Calculated properties

RuAl [Pm-3m], in tension along [221], other stresses relaxed / r²SCAN (remark: run without spin, though a magnetic state lies lower at the highest stress) / separation of the ruthenium–aluminum neighbours most extended by the load at 0% applied tensile strain 2.582 Å / separation of the ruthenium–aluminum neighbours most extended by the load at 1% applied tensile strain 2.604 Å / separation of the ruthenium–aluminum neighbours most extended by the load at 2.5% applied tensile strain 2.639 Å / separation of the ruthenium–aluminum neighbours most extended by the load at 5% applied tensile strain 2.698 Å / separation of the ruthenium–aluminum neighbours most extended by the load at 7.5% applied tensile strain 2.759 Å / separation of the ruthenium–aluminum neighbours most extended by the load at 10% applied tensile strain 2.822 Å